DFT results

| compound | space group | case | method | result | lab value |
|---|---|---|---|---|---|
| trigonal NiMn3S6 | No. 163 | - | r²SCAN | density 4.05 g/cm^3; E_hull (compound itself excluded from the hull) 45 meV per atom; cohesive energy (E_coh) 3.97 eV/atom; DOS at the Fermi level 0.33 per eV per atom | - |
| triclinic Hg3CrO6 | No. 2 | no spin | r2SCAN+rVV10 | density 8.55 g/cm^3; cohesive energy (E_coh) 3.33 eV/atom | - |
| CsCl-type lithium auride | - | - | GGA-PBE | density 11.09 g/cm^3; E_hull (compound itself excluded from the hull) -89 meV per atom; cohesive energy (E_coh) 2.87 eV/atom; DOS at the Fermi level 0.24 per eV per atom | - |
| cubic Ce3Ga | No. 221 | - | r²SCAN | density 7.84 g/cm^3; cohesive energy (E_coh) 4.02 eV/atom; DOS at the Fermi level 1.59 per eV per atom | - |
| rhombohedral YUO4 | No. 166 | - | GGA-PBE | density 8.39 g/cm^3; E_hull (compound itself excluded from the hull) -19 meV per atom; cohesive energy (E_coh) 7.28 eV/atom; DOS at the Fermi level 0.59 per eV per atom | - |
| orthorhombic potassium triselenide | No. 62 | - | r²SCAN | density 3.38 g/cm^3; E_hull (compound itself excluded from the hull) -28 meV per atom; cohesive energy (E_coh) 2.81 eV/atom | K2Se3 (Cmc21): density = 3.31 g/cm³ (directly measured, not X-ray density) |
| rhombohedral AgCoCl3 | No. 155 | - | r2SCAN+rVV10 | density 4.39 g/cm^3; E_hull (compound itself excluded from the hull) 52 meV per atom; cohesive energy (E_coh) 3.28 eV/atom | - |
| HfTa2W2C5 | P63/mmc | - | r²SCAN | density 14.52 g/cm^3; E_hull (compound itself excluded from the hull) 153 meV per atom; cohesive energy (E_coh) 8.06 eV/atom; DOS at the Fermi level 0.22 per eV per atom | - |
| Li3Mo5N8 | P2/m | no spin | r²SCAN | density 6.74 g/cm^3; cohesive energy (E_coh) 5.18 eV/atom; DOS at the Fermi level 0.193 per eV per atom | - |
| cubic LaAgSn | No. 216 | - | r²SCAN | density 7.14 g/cm^3; cohesive energy (E_coh) 4.01 eV/atom; DOS at the Fermi level 0.073 per eV per atom | - |
| cubic Mg2CrO4 | No. 227 | - | GGA-PBE | density 3.73 g/cm^3; E_hull (compound itself excluded from the hull) 75 meV per atom; cohesive energy (E_coh) 5.11 eV/atom | - |
| VTcO4 | Pc | - | r2SCAN+U | density 5.69 g/cm^3 | - |
| monoclinic Ag3Ni2F7 | No. 8 | - | r2SCAN+U | density 6.27 g/cm^3 | - |
| monoclinic Mn2O(AsO4) | No. 15 | - | r²SCAN | density 4.46 g/cm^3; E_hull (compound itself excluded from the hull) 49 meV per atom; cohesive energy (E_coh) 4.69 eV/atom | - |
| orthorhombic AcSbTe | No. 62 | - | r²SCAN | density 7.60 g/cm^3; E_hull (compound itself excluded from the hull) 24 meV per atom; cohesive energy (E_coh) 4.24 eV/atom | - |
| Ba(NH2)2 | C2/m | - | r²SCAN | density 3.05 g/cm^3; cohesive energy (E_coh) 3.59 eV/atom | Ba(NH2)2 (Cc): density = 3.38 g/cm³ (pycnometry) |
| hexagonal CsNaLu3F11 | No. 187 | - | GGA-PBE | density 5.49 g/cm^3; E_hull (compound itself excluded from the hull) 107 meV per atom; cohesive energy (E_coh) 5.32 eV/atom | - |
| triclinic CaCeMoO6 | No. 2 | - | r2SCAN+U | density 5.30 g/cm^3; E_hull (compound itself excluded from the hull) 96 meV per atom | - |
| monoclinic CsLu6SbS11 | No. 6 | - | r2SCAN+rVV10 | density 5.79 g/cm^3; E_hull (compound itself excluded from the hull) 33 meV per atom; cohesive energy (E_coh) 5.43 eV/atom | - |
| double perovskite La2MgIrO6 | - | - | r²SCAN | density 7.88 g/cm^3; E_hull (compound itself excluded from the hull) -17 meV per atom; cohesive energy (E_coh) 6.15 eV/atom | - |
| CoCr2Se4 | C2/m | - | r²SCAN | density 5.98 g/cm^3; cohesive energy (E_coh) 3.79 eV/atom | - |
| KZnP | P63/mmc | - | LAK | density 3.05 g/cm^3; E_hull (compound itself excluded from the hull) -121 meV per atom | - |
| monoclinic KVP2S7 | No. 5 | - | GGA-PBE | density 2.24 g/cm^3; E_hull (compound itself excluded from the hull) 6 meV per atom; cohesive energy (E_coh) 3.74 eV/atom | - |
| orthorhombic CuFeI3 | No. 20 | - | r2SCAN+rVV10 | density 5.16 g/cm^3; cohesive energy (E_coh) 2.93 eV/atom | - |
| CeTaO4 | Cmc21 | - | r²SCAN | density 7.86 g/cm^3; E_hull (compound itself excluded from the hull) 13 meV per atom; cohesive energy (E_coh) 7.36 eV/atom | - |
| monoclinic AgAuBr3Cl | No. 9 | no spin | r2SCAN+rVV10 | density 6.01 g/cm^3; cohesive energy (E_coh) 2.49 eV/atom | - |
| cubic Rb2CuInCl6 | No. 225 | - | r2SCAN+rVV10 | density 3.70 g/cm^3; E_hull (compound itself excluded from the hull) 14 meV per atom; cohesive energy (E_coh) 3.28 eV/atom | - |
| orthorhombic KMnO2 | No. 31 | - | GGA-PBEsol | density 4.02 g/cm^3 | - |
| orthorhombic CdZn2CrTe4 | No. 23 | - | r2SCAN+rVV10 | density 5.58 g/cm^3; E_hull (compound itself excluded from the hull) 103 meV per atom; cohesive energy (E_coh) 2.70 eV/atom; DOS at the Fermi level 0.11 per eV per atom | - |
| rhombohedral CrVO3 | No. 148 | - | r²SCAN | density 5.12 g/cm^3 | - |
| CsCdSbS3 | Ama2 | - | r²SCAN | density 4.18 g/cm^3; E_hull (compound itself excluded from the hull) 32 meV per atom | - |
| cubic Na3Pt4Ge4 | No. 217 | - | r²SCAN | density 8.51 g/cm^3; cohesive energy (E_coh) 4.31 eV/atom; DOS at the Fermi level 0.26 per eV per atom | - |